GaAlSb2 (space group P-4m2), temperature: 300, bands: hse06, carriers: electrons, doping: 19 by phonons at Γ and the response to a field (r²SCAN+rVV10) => εs (AMSET input) 13.5, ħω_po 31 meV
Sr2Y4Cu2Fe2O13 (space group C2/c) by r²SCAN+U => mass density 5.53 g/cm3, decomposition energy (negative if stable) 6 meV atom⁻¹
Li9O4 (space group P-31m) by HSE06 hybrid DFT => calculated VBM–CBM gap 3.30 eV
RbCu3Se2 (space group C2/m) by r²SCAN+rVV10 => decomposition energy (negative if stable) 30 meV atom⁻¹
RbPrZnS3 (001) surface (space group Pnma) by r²SCAN+rVV10 => surface formation energy 0.51 J m⁻²
LiAgCo2O4 (space group P63/mmc) by r²SCAN+U => compression modulus 174 GPa
MgTiNi2Bi2 (space group I-42d) by r2SCAN meta-GGA => shear modulus G 56 GPa, elastic modulus 142 GPa
AlTi4N5 (space group I4/mmm), spin-orbit: if heavy by isotropic Eliashberg theory in r²SCAN => isotropic Eliashberg Tc 16.0 K
PtSi2As2 (space group P21/c) by r2SCAN meta-GGA => heat of formation -0.25 eV atom⁻¹
cesium metatantalate (CsTaO3) (space group Pbcm), (120) facet by r2SCAN meta-GGA => E_vac − E_VBM 6.51 eV
LiGe (110) surface (space group P4/mmm) by r2SCAN meta-GGA => work function φ 3.78 eV
PbGeTe2 (12-32) surface (space group R3m) by r²SCAN+rVV10 => surface formation energy 0.41 J m⁻²
Li2PtIn (space group P4/nmm) by r²SCAN, from the optical spectrum => Drude plasma frequency 5.66 eV
CsKAs (space group P4/mbm) by r²SCAN+rVV10 => atomic volume 43.0 Å³ per atom
LiAlTiO4 (space group Imma) by r²SCANh => calculated min. direct gap 4.05 eV, mass density 3.57 g/cm3, decomposition energy (negative if stable) 40 meV atom⁻¹
Cs4Cu2Cd5S8 (space group C2) by r2SCAN meta-GGA => mass density 4.54 g/cm3
Ga2TiO5 (space group Pnma) by r2SCAN meta-GGA => compression modulus 131 GPa
ZnGa4As4S (space group Cm) by r2SCAN meta-GGA => shear modulus G 44 GPa, elastic modulus 111 GPa
zinc tantalate (ZnTa2O6) (space group P4_2/nmc) by r²SCANh => heat of formation -2.77 eV atom⁻¹
Mg20CoO21 (space group P-3m1) by r²SCAN+U => compression modulus 168 GPa
BiScO3 (space group R3c) by HSE06 hybrid DFT => calculated VBM–CBM gap 4.46 eV
mercury monoxide (HgO) (space group P4_1) by HSE06 with spin-orbit coupling => bandgap calculated using HSE06 with SOC 2.69 eV, HSE06 spin-splitting energy ΔE at the VBM 0.000 meV, linear-in-k spin-splitting parameter of the valence band edge from HSE06 0.02 eV Å, Rashba contribution to the spin texture at the valence band edge (HSE06) 0.00 %, spin splitting at the bottom of the conduction band with the HSE06 hybrid functional 5 meV, HSE06 k-linear spin-splitting coefficient at the CBM 0.20 eV Å; vs experimental value: HgO (Pnma): band gap 2.19 eV (photoconductivity)
MgSc3N3 (space group I-43m) by r2SCAN meta-GGA => compression modulus 143 GPa
KAuO2 (space group Pmmm), temperature: 300 by r2SCAN meta-GGA => κL,c(300 K) from DFT (r2SCAN) + phonon BTE 29.37 W/m-K